First-principles data

formula & symmetry & system & theory & remark & result \\
\hline
amorphous In-Ga oxide (In:Ga = 2:1) & - & O atom (bonded to 3 In at 2.07 to 2.17 Å), defect-free, quenched sample 4 & HSE06 on r2SCAN geometries & such values missed their lab check; a learned potential made the glass & quadrupole coupling C_Q of ¹⁷O 3.46 MHz \\
bare m-ZrO$_{2}$(001) surface & - & ordered monolayer of the carboxylic acid C13H26O2 (R-COOH → RCOO* + H*, R = dodecyl, H* on a surface anion), 3.73 molecules per nm², 1 per cell & BEEF-vdW on rev-vdW-DF2 geometries & not checked against measurements; the surface may rebuild to a lower form; includes a rearrangement of the surface & reaction energy per molecule (from the uncoated surface and the gas, negative if favourable) -2.31 eV \\
ordered Hf$_{0.5}$Zr$_{0.5}$O$_{2}$ & Pc, monoclinic & defect pair of hafnium-site tungsten and a hydrogen interstitial, net spin 1 μB at charge +2 and 2 μB at charge +1, in a metastable form at charge +1 & HISS & the pair isn't bound at some charges; the host also self-traps holes; from an extrapolated curve; such barriers missed their lab check, and real ones can be far lower & classical capture barrier from the configuration-coordinate curves (hole capture at charge +1) 1.99 eV \\
(2×1) Ge(100) with one bromine atom chemisorbed on each atom of the surface dimers & - & etch step (*Ge)2GeBr2 + HBr(g) → (*Ge)GeBr3 + *GeH (HBr breaking the Ge-Ge back bond; once the site has reacted with 1 HBr), 1.28 nm² cell & transition-state theory on rev-vdW-DF2//r2SCAN+rVV10 & r2SCAN+rVV10 missed its lab check on barriers; a higher saddle may lie on the way; includes the strain of a crowded layer & log10 of the rate of crossing the barrier in s⁻¹ (from the gas at 1 Torr, per free site, 25 °C) -15.7; log10 of the rate of crossing the barrier in s⁻¹ (from the gas at 1 Torr, per free site, 250 °C) -7.9; log10 of the rate of crossing the barrier in s⁻¹ (from the gas at 1 Torr, per free site, 600 °C) -3.6; log10 of the rate constant of crossing the barrier in s⁻¹ (from the adsorbed state, 25 °C) -9.9; log10 of the rate constant of crossing the barrier in s⁻¹ (from the adsorbed state, 250 °C) -0.7 \\
Q³ α-cristobalite SiO$_{2}$(101) surface (4.9 SiOH nm⁻²) & - & band of the O-H stretch of OH bonded to Si (one mode per cell) at the reacting site after the step O-HfCl3* + iPrOH → O-HfCl2(OiPr)* + HCl (earlier: HfCl4 binds at O-H and loses Cl as HCl), 1.6 nm² cell & DFT-PBEsol & not checked against measurements; another conformer than in r2SCAN+rVV10; the product may have lower forms; rough, from few k-points & infrared intensity (per cell, summed over both in-plane directions) 410 km/mol \\
polar orthorhombic (Pca21) Hf0.5Zr0.5O2 with Ce on 12.5% of the cation sites & - & clamped to the polar phase's (111) plane at +2% biaxial strain, in its own lowest orientation, one quasi-random Hf14Zr14Ce4O64 cell & DFT-PBEsol & not checked against measurements & energy relative to the polar Pca21 film 0.0 meV per formula unit \\
interstitial O near the interface of Al2O3 on Si(001) & - & 0.6 Å into the Si from interface 2, the lower (001) face of Si against Al2O3, bonded to 2 Si at charge 0, bonded to 2 Al at charge -2 & TASK & one site in one model; not converged with the cell's size; its depth differs with its charge; the same calculation in HSE06 missed its lab check & effective correlation energy U (charge -1) -1.40 eV \\
Al$_{2}$SiO$_{5}$ glass & - & reaction Al-O + H2 → Al-H + H-O of one molecule with one Al-O bond, at one 1.7 Å bond picked for a low transition state and for a low product, with the attacked Al bonded to 4 O, and the leaving O to 2 Al at an angle of 126° to the bond & r2SCAN+rVV10 & a learned potential made the glass; other bonds change too; the attacked bond doesn't fully break & zero-point correction to the transition-state energy (relative to the free gas and the empty glass) 0.06 eV \\
intermediate 2 of the aqueous GaCl$_{2}$(H$_{2}$O)-SbH$_{2}$ + HF reaction (Ga-Sb bond breaking, cluster model of GaSb) & - & 3 further explicit waters, etchant at 1 mol/L, a path on which the metal first binds the new group; at this point: with the bond whole and a new group other than water on the metal & ωB97M-V/SMD//B3LYP-D4 & - & Ga-Sb Wiberg bond order (bond to the leaving group) 0.28; intrinsic atomic orbital charge on the central Ga 0.99 e; intrinsic atomic orbital charge on the leaving Sb 0.46 e; Ga-F Wiberg bond order (new bond) 0.47 \\
SiHI2 adsorbed on Si-terminated C54-TiSi2(111) precovered with 5.9 I per nm² & - & 1.36 nm² cell & optB88-vdW//rev-vdW-DF2 & the same calculation in rev-vdW-DF2 missed its lab check on clean surfaces; the surface itself rearranges; the layer rearranges into a higher form than its reference, and a lower one may exist; the layer has a lower arrangement that the search missed & formation energy (against HI(g), SiH4(g) and H2(g)) -1.74 eV; change in adsorption energy from the clean surface (positive if weaker) 0.75 eV \\
the gas-phase dissociative electron attachment e⁻ + YH(NMe2)2 → Y(NMe2)2⁻ + H & - & - & ωB97M-V//ωB97X-D3(BJ) & not checked against measurements & thermochemical threshold energy at 0 K 2.40 eV \\
amorphous Ga-Zn-O with Ga:Zn = 1:2 & - & interstitial H (charge 0; as H on metal; nearest metals Zn at 1.6 Å, Zn at 1.7 Å, Ga at 2.6 Å, Zn at 2.7 Å and Zn at 2.9 Å) & DFT-HSE06 & not checked against measurements; a learned potential made the glass; the structure isn't a minimum in HSE06 & energy relative to the mean of the two neighbouring charge states (positive if this form is never stable, counting only the hydride at -1) 2.81 eV \\
a free-standing (101) film of 6 cation layers cut from anatase (I41/amd) TiO2 & - & 2×1 cell, bare, doped with 1 Ba for Ti and 1 O vacancy per 39 Å² cell, dopants in the second cation layer & one-shot HSE06 on r2SCAN+rVV10 orbitals and geometries & not checked against measurements; the k-mesh can miss a band edge & ionisation energy (face near the dopants) 8.66 eV; ionisation energy (far face) 8.39 eV \\
Ni atom dissolved interstitially in amorphous WO$_{3}$ & - & charge +3, Fermi level at mid-gap, mean over cells' lowest sites & r2SCAN+rVV10 on r2SCAN geometries & not checked against measurements; a learned potential made the glass; charge or spin leaves the guest in some cells; the glass settled further in some cells & solution energy (against bulk Ni) -1.93 eV; solution energy (against a free Ni atom) -6.78 eV \\
O on N's site with added H near the interface of Si3N4 on the polar faces of Al0.25Ga0.75N & - & 4.1 Å into the Al0.25Ga0.75N from interface 1, the metal face, (0001), of Al0.25Ga0.75N against Si3N4 & DFT-HSE06 & one site in one model; the passivant doesn't stay bonded at the defect; not checked against measurements & binding energy (positive if bound) relative to a free H atom (charge 0 before and after) 2.30 eV; binding energy (positive if bound) relative to a free H atom (Fermi level at the CBM of Al0.25Ga0.75N) 2.15 eV \\
hafnon (hafnium silicate) & - & silicon-site gadolinium, with the pure elements as reservoirs & DFT-HSE06 & the guest's 4f shell is frozen; not checked against measurements & formation energy with Fermi level at valence band top (charge -1) 7.25 eV \\